BaCaZnBi2 [No. 36], temperature: 600 K by r2SCAN+rVV10 => median free path (heat carriers) 9.3 nm, median speed (heat carriers) 1.5 km/s, median lifetime (heat carriers) 5.9 ps
CuSnIrS4 [No. 74], temperature: 300 K by DFT (r2SCAN) => median free path (heat carriers) 82 nm, median speed (heat carriers) 2.5 km/s, median lifetime (heat carriers) 29 ps
La2TeS2 [No. 164], temperature: 300 K by r2SCAN+rVV10 => median free path (heat carriers) 35 nm, median speed (heat carriers) 2.0 km/s, median lifetime (heat carriers) 16 ps
Nb3Si2 [No. 127], temperature: 600 K by DFT (r2SCAN) => median free path (heat carriers) 38 nm, median speed (heat carriers) 3.2 km/s, median lifetime (heat carriers) 13 ps
MgP2 [No. 96], temperature: 600 K by DFT (r2SCAN) => median free path (heat carriers) 59 nm, median speed (heat carriers) 3.1 km/s, median lifetime (heat carriers) 16 ps
Ti2InN [P63/mmc], at 600 K by DFT (r2SCAN) => median free path (heat carriers) 14 nm, median speed (heat carriers) 3.0 km/s, median lifetime (heat carriers) 5.7 ps
BaMg5As4 [P-3m1], at 300 K by DFT (r2SCAN) => median free path (heat carriers) 6.2 nm, median speed (heat carriers) 2.1 km/s, median lifetime (heat carriers) 3.2 ps
Ga4GeSb2Se [I-42m], at 300 K by r2SCAN+rVV10 => median free path (heat carriers) 100 nm, median speed (heat carriers) 2.1 km/s, median lifetime (heat carriers) 42 ps
stannite copper zinc germanium selenide [No. 121], temperature: 300 K by DFT (r2SCAN) => median free path (heat carriers) 170 nm, median speed (heat carriers) 2.4 km/s, median lifetime (heat carriers) 69 ps
LaAgMgTe3 [No. 11], temperature: 300 K by r2SCAN+rVV10 => median free path (heat carriers) 13 nm, median speed (heat carriers) 1.5 km/s, median lifetime (heat carriers) 8.2 ps
Cs2Pb2O3 [I213], at 300 K by r2SCAN+rVV10 => median free path (heat carriers) 28 nm, median speed (heat carriers) 1.3 km/s, median lifetime (heat carriers) 19 ps
PtGaO4 [No. 109], temperature: 300 K by DFT (r2SCAN) => median free path (heat carriers) 73 nm, median speed (heat carriers) 3.3 km/s, median lifetime (heat carriers) 18 ps
ordered W0.5Mo0.5Se1.5S0.5 [No. 156], temperature: 300 K by r2SCAN+rVV10 => median free path (heat carriers) 200 nm, median speed (heat carriers) 2.8 km/s, median lifetime (heat carriers) 53 ps
molybdenum trifluoride [No. 167], temperature: 600 K by r2SCAN+U => median free path (heat carriers) 10 nm, median speed (heat carriers) 3.0 km/s, median lifetime (heat carriers) 3.2 ps
KGd2CuS4 [Cmcm], at 600 K by DFT (r2SCAN) => median free path (heat carriers) 16 nm, median speed (heat carriers) 2.2 km/s, median lifetime (heat carriers) 7.2 ps
NaCrF4 [No. 14], temperature: 300 K by r2SCAN+U => median free path (heat carriers) 6.8 nm, median speed (heat carriers) 2.6 km/s, median lifetime (heat carriers) 2.7 ps